## Ti2NbSiGe5 (space group C2), pressurized to 2 GPa
MS-PBEl results
density of states N(E) averaged over approximately E_F ± 0.2 eV: 0.319 states/eV per atom